crystal & symmetry & theory & density of states at the Fermi level [states/eV per atom] \\
\hline
TaSnSe$_{4}$ & #10 & PBE+D3(BJ) & 0.490 \\